At the r2SCAN+rVV10 level, a Cs2RbMnO4(100) slab [Imm2] (12.5 Å thick) (remark: doubtful: it includes the strain energy of another functional's geometry) shows a surface energy of 0.43 J/m².

According to HISS, the (001) surface of Bi2Te2Se [P21/m] (11.9 Å film) (remark: doubtful: it includes the strain energy of another functional's geometry) has a surface energy of 0.32 J/m².

At the r2SCAN level, a SrCuNiP2(100) slab [I-4m2] (6.0 Å thick) shows a surface energy of 1.12 J/m².

At the r2SCAN level, a LiTl2TiCl6(10-10) slab [P-3m1] (11.9 Å thick) shows a surface energy of 0.09 J/m².

According to MACE-MPA-0 (machine-learned potential), an anatase titanium dioxide(110) slab [I4_1/amd] (5.3 Å thick) has a surface energy of 0.92 J/m². Measurements on TiO2 (anatase, I41/amd) find a mean surface energy of 0.74 J/m² (anhydrous surface).

At the HSE06 level, an indium oxide(11-20) slab [R-3] (8.3 Å thick) shows a surface energy of 1.19 J/m².

According to HISS, the (100) surface of NbWMo2 [Immm] (9.5 Å film) (remark: doubtful: it includes the strain energy of another functional's geometry) has a surface energy of 4.00 J/m².

According to PET-OMAD-S (machine-learned potential), a Ta2NbP(010) slab [Cmcm] (14.4 Å thick) has a surface energy of 2.49 J/m².

At the r2SCAN level, a RuNiGeSi(001) slab [P2_1] (9.3 Å thick) shows a surface energy of 1.85 J/m².

At the r2SCAN level, a Pb2SeTe(100) slab [Pmn2_1] (9.1 Å thick) shows a surface energy of 0.25 J/m².

At the PBEsol level, a VBiO3(100) slab [Pnma] (5.6 Å thick) shows a surface energy of 0.67 J/m².

According to HSE12s, a MgAuBiTe3(100) slab [P2_1/m] (8.4 Å thick) (remark: doubtful: it includes the strain energy of another functional's geometry) has a surface energy of 0.05 J/m².

At the SevenNet-0 (machine-learned potential) level, a BaV2CoO8(10-10) slab [P-3] (8.9 Å thick) shows a surface energy of 0.39 J/m².

According to HISS, a Hf3Au2CuAl3(10-10) slab [P-62m] (5.8 Å thick) (remark: doubtful: it includes the strain energy of another functional's geometry) has a surface energy of 2.23 J/m².

According to SOGGA, an Au5Ag(100) slab [Cmmm] (12.4 Å thick) (remark: doubtful: it includes the strain energy of another functional's geometry) has a surface energy of 1.29 J/m².

At the HSE06 level, a Zr4NbGa3(101) slab [I4/mcm] (11.7 Å thick) (remark: doubtful: it includes the strain energy of another functional's geometry) shows a surface energy of 1.93 J/m².